| compound | space group | case | method | remark | result |
|---|---|---|---|---|---|
| amorphous Si30B8O72 (borosilicate glass, 4 B : 15 Si) | - | one triplet O2 molecule, most stable site in a single supercell, center 3.15 Å from the nearest unperturbed host atom, shortest guest–host distance d(O–O) = 3.07 Å, static | r2SCAN+rVV10 | the glass is a bond-switching model; the search can miss sites where the gas takes an electron or reacts | QTAIM charge of the molecule -0.02 e; retained fraction of the free molecule's spin moment, m/m_free 0.99; intramolecular bond length 1.224 Å; largest single-atom displacement of the glass network 0.04 Å; energy cost of deforming the glass 0.00 eV |
| heavily oxygen-doped 4H-SiC (P6_3mc) with 1.56% silicon-site substitution (7.6×10²⁰ cm⁻³) | - | supercell with periodic neutral dopants, hexagonal site, 4 nearest-neighbour C, lattice vectors of the undoped host (r2SCAN), site symmetry m, scalar-relativistic (no SOC) | HSE06 on r2SCAN geometries | not checked against measurements; another form is close in energy, and other methods may prefer it | total magnetic moment per dopant 2 μ_B; atom-resolved magnetic moment M(O) 0.12 μ_B; magnetic moment on the nearest neighbors of O 0.78 μ_B |
| F-terminated bixbyite Y2O3(111) (3.1 F nm⁻²) | - | reaction Y(py)* + 3 F* → Y vacancy + YF3(py)(g) (py = pyridine) at a top Y atom (originally bonded to 3 O and 3 F), periodic surface cell, 1.94 nm² in area | ωB97M-V//r2SCAN+rVV10 | not checked against measurements; a state may be metastable | etch product desorption energy 8.29 eV |
| TiRuP | P-62m | (0001)-oriented single crystal, current in the (0001) plane at 90° to [11-20], completely diffuse boundary scattering at the surfaces | RPBE + a Boltzmann size-effect model | not checked against measurements; its bulk resistivity comes from a calculation that missed its lab check; the phonons aren't converged; the lattice has imaginary phonons at 295 K in one or more functionals; the mean free path is too short for Boltzmann transport to be reliable | square-wire resistivity at 295 K and 5 nm linewidth 863 uOhm cm; square-wire resistivity at 295 K and 10 nm linewidth 830 uOhm cm; square-wire resistivity at 295 K and 20 nm linewidth 815 uOhm cm |
| Mo3Si | Pm-3n | interstitial P atom, P at its most stable position, relative to P2 gas | PBEsol on rescaled r2SCAN geometries | not checked against measurements | solution energy E_sol excluding zero-point energy 4.08 eV; solution energy including r2SCAN zero-point energy 4.13 eV |
| surface reaction Al(CH3CH(CH2)CH3)2F(ads) → Al(CH3CH(CH2)CH3)2(ads) + F(ads) on Ni2Al3(10-11) with Al termination | - | - | RPBE//rev-vdW-DF2 | - | Ea from the adsorbed reactant 0.62 eV; transition-state level on the energy profile, with the gas-phase reactant as zero -0.22 eV |
| interstitial H near the SiO2/Si0.5Ge0.5(001) interface, with Si0.5Ge0.5 strained to match Si | - | 4.0 Å into the Si0.5Ge0.5 from interface 2, bonded to 2 Si at charge +1, bonded to 1 Si at charge -1, Fermi level at the VBM of Si0.5Ge0.5, against H2 molecules | HSE | one site in one model; not checked against measurements | E_form(q = 0) 1.67 eV; E_form(q = -1) 1.78 eV |
| diamond-cubic Ge | - | interstitial Mn atom, at the measured lattice, charge +1, spin 2, about C3v symmetry, nucleus: Ge with 4 Ge at 2.43 to 2.51 Å and 1 Mn at 2.59 Å, 2.59 Å from the atom with the most spin, mean of 3 alike | HSE | - | spin density integrated over the atom's Voronoi cell 0.016 electrons; Ns↑ − Ns↓ in the atom's PAW sphere -0.002 electrons; site-projected net spin of p character (PAW sphere) 0.004 electrons; d contribution to the site's PAW-sphere spin magnetisation 0.003 electrons |
| dissociation of adsorbed N2O into N2* and O* on Rh(111) bearing 1.3 hexafluoroacetylacetonate per nm² | - | 1.57 nm² cell, hfac: hexafluoroacetylacetonate | r2SCAN+rVV10//rev-vdW-DF2 | the same calculation in rev-vdW-DF2 missed its lab check on clean surfaces' barriers; the slab's lower magnetic state isn't used; the clean surface's cell may differ in width | transition-state energy relative to that on the clean surface, both referenced to the gas phase 0.00 eV |
| alpha-quartz SiO2 | P3221 | S at the O position next to Al at the Si position, ground-state configuration in each charge state | DD-r2SCAN | not checked against measurements | V_rel (q = 0) 23.5 Å3 |
| indium and gadolinium co-doped AlN, hexagonal BN-like polymorph with planarity enforced, 16.7% and 16.7% of cation sites respectively | - | fully relaxed, single Al32In8Gd8N48 SQS | r2SCAN+rVV10 | - | effective number of nearest neighbors of Al 4.0; average first-shell bond length of Al 1.957 Å; effective number of nearest neighbors of In 4.5; average first-shell bond length of In 2.177 Å; effective number of nearest neighbors of Gd 4.7; average first-shell bond length of Gd 2.265 Å |
| SiH4* → SiH3* + H* on F-precovered, Si-terminated tetragonal MoSi2(112) (9.7 F/nm²) | - | slab area 1.24 × 10⁻¹⁴ cm² per cell | rev-vdW-DF2 | this method missed its lab check on clean surfaces' barriers; the surface itself rearranges; the barrier may be too high, as the path starts above the reactants' lowest state; the layer rearranges into a higher form than its reference, and a lower one may exist; may include a further rebuilding of the surface | Ea from the adsorbed reactant 1.09 eV; reverse activation barrier from the separately adsorbed products 1.10 eV |